DFT results

Formula, Space group, System, Theory, E_vac − E_VBM [eV]
InAl2NAs2, P3m1, "(11-20) facet, thickness t = 3.9 Å", r²SCAN, 5.47
LiCdInSe3, Cm, "(010) facet, thickness t = 10.5 Å", vdW-DF-C09, 5.89
Cs2PdS2, Immm, "(010) surface, 7.4 Å film", LDA, 3.48
Ag2SO3, P2_1/c, "(001) facet, thickness t = 14.1 Å", PBEsol, 6.07
SrAs, Immm, "(100) surface, 11.4 Å film", HISS, 3.27
double perovskite MgLa2ZrO6, -, "(010) facet, thickness t = 11.5 Å", TM, 5.53
SnTeS4, P2/m, "isolated sheet, 1 monolayer", HSE06+D3, 6.27
SrS3, Aea2, "(010) facet, thickness t = 8.1 Å", r²SCAN, 5.19